Simulation summary

crystal; symmetry; system; functional; remark; result
MgFeAlO4; No. 74; -; TPSS; -; highest spin moment of any atom 3.953 μ_B
Ga8Se5S3; No. 156; gallium-site tin (site 2 of 8), substituted fraction x = 1/24; Hartree-Fock; -; highest spin moment of any atom 0.193 μ_B
Mn2CoAl; F-43m; -; SCAN; -; highest spin moment of any atom 3.583 μ_B
VAl4O7; Cmcm; -; r2SCAN+D3(BJ); -; highest spin moment of any atom 2.405 μ_B
MnV2ZrO6; R3; -; r2SCAN+rVV10; -; highest spin moment of any atom 4.244 μ_B
BaMnAs2O8; C2/m; (100) surface, 12.1 Å film; r2SCAN; not the ground state; highest spin moment of any atom 2.597 μ_B
EuIrAl4Si2; No. 123; iridium-site manganese, substituted fraction x = 1/4; HSE06; -; highest spin moment of any atom 6.916 μ_B
VRuIrGa; F-43m; (110) surface, 4.2 Å film; BEEF-vdW; doubtful; highest spin moment of any atom 0.000 μ_B
BaMg2MnSe4; No. 11; -; r2SCAN; -; highest spin moment of any atom 4.222 μ_B
BaFe2F8; No. 5; -; r2SCAN; -; highest spin moment of any atom 4.105 μ_B
BaCe2ZnS5; I4/mcm; -; r2SCAN; -; highest spin moment of any atom 0.963 μ_B
CsMnBr3; No. 194; (10-10) surface, film thickness 19.6 Å; r2SCAN+rVV10; not the ground state; highest spin moment of any atom 4.607 μ_B
Ba2RuFeO6; No. 225; iron-site manganese, substituted fraction x = 1/4; HSE06; "not the ground state; doubtful"; highest spin moment of any atom 4.153 μ_B
K2MnHgCl6; P-1; (110) surface, 10.8 Å film; PBEsol; not the ground state; highest spin moment of any atom 4.306 μ_B
KCrS2O8; P-3; -; r2SCAN+rVV10; -; highest spin moment of any atom 2.567 μ_B
KGdPdO3; No. 12; -; PBEsol; -; highest spin moment of any atom 6.837 μ_B
double perovskite La2MnNiO6; No. 14; (010) surface, film thickness 10.8 Å; PBEsol+U; -; highest spin moment of any atom 2.938 μ_B
V2Sn2S5Se3; No. 6; -; HSE06+D3(BJ); -; highest spin moment of any atom 1.405 μ_B
ReOCl4; No. 79; -; LDA; -; highest spin moment of any atom 0.603 μ_B
Ba2ZnWO6; No. 225; tungsten-site vanadium, substituted fraction x = 1/4; r2SCAN; -; highest spin moment of any atom 0.110 μ_B
Mg2Cr3GaS8; No. 166; -; r2SCAN+rVV10; not the ground state; highest spin moment of any atom 2.907 μ_B
BaTiNiAs2; No. 119; (100) surface, film thickness 8.0 Å; PBEsol+SOC; -; "highest spin moment of any atom 0.531 μ_B; max. abs. orbital moment on a single atom 0.016 μ_B"
andalusite (Al2SiO5); -; silicon-site antimony, substituted fraction x = 1/4; DD-RSH-CAM; doubtful: differences from other cells or methods may come from unequal k-meshes, smearings or other settings; highest spin moment of any atom 0.175 μ_B
cubic perovskite RbNiF3; -; -; PBEsol; -; highest spin moment of any atom 1.542 μ_B